DFT results

GdVO$_4$ in I4$_1$/amd, no. 141, (100)-oriented surface by r2SCAN+U -> valence band maximum below the vacuum level 7.51 eV
VTe$_2$I$_2$ in C2/m, no. 12, (001)-oriented surface by r2SCAN+D4 -> valence band maximum below the vacuum level 5.34 eV
Na2GeSe3 in P21/c, (100) surface by r2SCAN+rVV10 -> valence band maximum below the vacuum level 4.86 eV
HfGeO$_4$ in I4$_1$/amd, no. 141, (100)-oriented surface by r²SCAN -> valence band maximum below the vacuum level 7.55 eV
cubic perovskite CaHfO3 in Pm-3m, (100) surface by r2SCAN+rVV10 -> valence band maximum below the vacuum level 5.22 eV
BaLaGaO$_4$ in P2$_1$2$_1$2$_1$, no. 19, (011)-oriented surface by r²SCAN -> valence band maximum below the vacuum level 5.04 eV
columbite-type ZnV$_2$O$_6$, (010)-oriented surface by r2SCAN+rVV10 -> valence band maximum below the vacuum level 8.47 eV
rhombohedral LaGaO$_3$, (10$\bar{1}$4)-oriented surface by r²SCAN -> valence band maximum below the vacuum level 6.43 eV
ordered AgIn$_{0.5}$Al$_{0.5}$O$_2$ in P2/m, no. 10, (11$\bar{1}$)-oriented surface by r²SCAN -> valence band maximum below the vacuum level 5.27 eV
KNa$_2$BN$_2$ in I4/mmm, no. 139, (101)-oriented surface by r2SCAN+rVV10 -> valence band maximum below the vacuum level 1.99 eV
VSCl in Pmmn, (001) surface by r2SCAN+rVV10 -> valence band maximum below the vacuum level 6.20 eV
GaAlN2 in Pna21, (120) surface by r²SCAN -> valence band maximum below the vacuum level 5.82 eV
ordered CdSn$_{0.5}$Si$_{0.5}$N$_2$ in Pmn2$_1$, no. 31, (010)-oriented surface by r²SCAN -> valence band maximum below the vacuum level 4.70 eV
ordered ZnSe$_{0.5}$S$_{0.5}$ in P3m1, no. 156, (11$\bar{2}$0)-oriented surface by r2SCAN+rVV10 -> valence band maximum below the vacuum level 6.06 eV
RbNdS2 in R-3m, (10-14) surface by r²SCAN (remark: 4f levels left out) -> valence band maximum below the vacuum level 4.75 eV
monoclinic LiYO$_2$ in P2$_1$/c, no. 14, (10$\bar{1}$)-oriented surface by r²SCAN -> valence band maximum below the vacuum level 5.25 eV
α-CoV2O6 in C2/m, (201) surface by r2SCAN+U+rVV10 -> valence band maximum below the vacuum level 8.00 eV
KNa$_3$WO$_5$ in C2/m, no. 12, (001)-oriented surface by r²SCAN -> valence band maximum below the vacuum level 4.09 eV
chalcopyrite ZnGeAs$_2$ in I$\bar{4}$2d, no. 122, (110)-oriented surface by r2SCAN+rVV10 -> valence band maximum below the vacuum level 5.18 eV
Ca$_5$ZnO$_6$ in C2/m, no. 12, (131)-oriented surface by r²SCAN -> valence band maximum below the vacuum level 4.35 eV
Cu$_3$VO$_6$ in Cmc2$_1$, no. 36, (130)-oriented surface by r2SCAN+U -> valence band maximum below the vacuum level 7.59 eV
Cs$_3$Ca$_2$F$_7$ in I4/mmm, no. 139, (001)-oriented surface by r²SCAN -> valence band maximum below the vacuum level 6.38 eV
CsScO$_2$ in Fd$\bar{3}$m, no. 227, (111)-oriented surface by r²SCAN -> valence band maximum below the vacuum level 3.31 eV
LaZn$_3$As$_3$ in Pnma, no. 62, (100)-oriented surface by r2SCAN+D4 -> valence band maximum below the vacuum level 4.56 eV